Computed values

According to r2SCAN, Sr2Pd3Si5 (space group Ibam) has a bulk modulus of 102 GPa.
At the r2SCAN+U+rVV10 level, C2H9Cl2NNiO4 (space group P21) shows a nearest neighbours (H–O) of 0.97 Å, a nearest neighbours (N–H) of 1.03 Å, a nearest neighbours (H–C) of 1.09 Å, a nearest neighbours (C–O) of 1.26 Å, a nearest neighbours (Ni–O) of 2.04 Å and a nearest neighbours (H–Cl) of 2.12 Å.
According to HSE06, C7H8S (space group P2_1/c, monoclinic) has a calculated least direct gap of 4.79 eV and a calculated band gap with spin-orbit coupling of 4.72 eV.
At the r2SCAN level, Sc4NiIr2 (space group R-3m) shows a mean interband ε2 from 800 to 2500 nm of 25.
According to r2SCAN+rVV10, C12H12Cl4N2O4 (space group C2/c, monoclinic) has a distance to the next valence band of 0.00 eV.
According to r2SCAN, TiPt7Si2 (space group I4/mmm) has a mean Bader basin volume (Ti) of 8.9 Å³, a mean Bader basin volume (Pt) of 18.4 Å³ and a mean Bader basin volume (Si) of 7.5 Å³.
At the r2SCAN level, Gd6Mg23C (space group Fm-3m, cubic) shows a field gradient Vzz (Gd) of -7.36 ×10²¹ V/m², a field gradient's asymmetry (Gd) of 0.01, a quadrupole coupling size (Gd) of 226 MHz, a highest NQR line (Gd) of 113 MHz, a field gradient Vzz (C) of -0.07 ×10²¹ V/m² and a field gradient's asymmetry (C) of 0.00.
At the r2SCAN+U level, Li3Ni2Fe2O8 (space group P-1) shows a net magnetic moment of 0.33 μB per atom.